{"formula": "(CH3)2NNH2(ads) → CH3N(CH2)NH2(ads) + H(ads) on Me-amd-precovered (2.5 nm⁻²) Rh(111)", "case": "1.57 nm² cell, Me-amd: N,N'-dimethylacetamidinate", "xc": "harmonic transition-state theory on r2SCAN+rVV10//rev-vdW-DF2", "remark": "the same calculation in rev-vdW-DF2 missed its lab check on clean surfaces' barriers; the slab's lower magnetic state isn't used; may be too fast, as any rise to the separated fragments isn't counted", "log10 of the forward rate constant in s⁻¹ (200 °C)": 7.5, "log10 of the forward rate constant in s⁻¹ (300 °C)": 8.4, "log10 of the forward rate constant in s⁻¹ (400 °C)": 9.1}
{"formula": "reaction Ir(acac)(CO)2* → Ir(acac)(CO)* + CO* on Ir(111) precovered with 5.0 C2H5 per nm²", "case": "1.61 nm² cell, acac: acetylacetonate", "xc": "harmonic transition-state theory on r2SCAN+rVV10//rev-vdW-DF2", "remark": "the same calculation in rev-vdW-DF2 missed its lab check on clean surfaces' barriers; may be too fast, as any rise to the separated fragments isn't counted", "log10 of the forward rate constant in s⁻¹ (200 °C)": 10.9, "log10 of the forward rate constant in s⁻¹ (300 °C)": 11.3, "log10 of the forward rate constant in s⁻¹ (400 °C)": 11.5, "log10 of the reaction probability per collision from the gas (300 °C, if the layer doesn't block it)": 0.0}